Q: What does PET-OMat-S (machine-learned potential) give for PdNiGeSi (Pmn21, #31)?
A: The mean atomic volume is 14.4 Å3/atom.

Task: estimate the HSE result for ScLuO3 (P3m1, #156).
Answer: computed direct band gap 5.817 eV

Q: What does PET-OMAD-S (machine-learned potential) give for TiTaNbN3 (P3m1, #156) (at p = 5 GPa)?
A: The mean atomic volume is 9.9 Å3/atom.

Q: What does GGA-PBEsol give for MoV3O8 (C2/m) (remark: doubtful: two programs disagree under PBEsol)?
A: The highest spin magnetic moment among all atomic sites is 0.910 Bohr magnetons.